Calculated properties

Hf dopant on the Zr site at the 180° (100) domain wall in orthorhombic Pca2_1 Hf0.5Zr0.5O2, with the tetragonal pattern reversed and the polar layers in register, cations ordered in planes that alternate along c, charge 0, defect at (0.5, 0, 0.5) of the non-polar parent's cell, one defect per 51 Å² of wall | r2SCAN+rVV10 | shortest hafnium bond at the most stable domain-wall position 2.03 Å | Bader charge of Hf at its most stable site at the domain wall 2.74 e | distance from Hf to its nearest bonded neighbour in the preferred domain 2.03 Å | AIM charge of Hf (Bader partitioning) in the domain of lowest energy 2.73 e
substitutional Mg–Hf pair on Al sites at the 180° (11-20) domain wall of wurtzite AlN, inversion domain boundary of armchair type, boundary area per complex 107 Å², charge state 0, constituents at (0.333, 0.667, 0) and (-0.333, 0.333, -0.5) in the nonpolar reference structure | r2SCAN+rVV10 | distance from Hf to its nearest bonded neighbour in the preferred domain 2.00 Å | AIM charge of Hf (Bader partitioning) in the domain of lowest energy 2.33 e
Hf substituting for Nb at a (11-20)-oriented 180° domain wall in R3c LiNbO3, Y domain wall, defect in charge state -1 at fractional (0.5, 0.5, 0.5) of the non-polar rhombohedral parent cell, 82 Å² of wall area per defect | r2SCAN+rVV10 | shortest hafnium bond at the most stable domain-wall position 2.02 Å | Bader charge of Hf at its most stable site at the domain wall 2.73 e | distance from Hf to its nearest bonded neighbour in the preferred domain 2.00 Å | AIM charge of Hf (Bader partitioning) in the domain of lowest energy 2.72 e
Hf in place of Zr at the 180° domain wall on (010) in polar orthorhombic (Pca21) ZrO2, with the tetragonal pattern kept and the polar layers in register, charge 0, defect at (0, 0, 0) of the non-polar parent's cell, one defect per 54 Å² of wall | r2SCAN+rVV10 | shortest hafnium bond at the most stable domain-wall position 2.02 Å | Bader charge of Hf at its most stable site at the domain wall 2.73 e | distance from Hf to its nearest bonded neighbour in the preferred domain 2.03 Å | AIM charge of Hf (Bader partitioning) in the domain of lowest energy 2.73 e
substitutional Mg–Hf pair on Ga sites at the 180° (10-10) domain wall of wurtzite GaN, (10-10) IDB*, defect charge q = 0, sites (0.333, 0.667, 0) and (-0.333, 0.333, -0.5) referred to the non-polar parent structure, wall area per defect 99 Å² | r2SCAN+rVV10 | distance from Hf to its nearest bonded neighbour in the preferred domain 2.01 Å | AIM charge of Hf (Bader partitioning) in the domain of lowest energy 2.33 e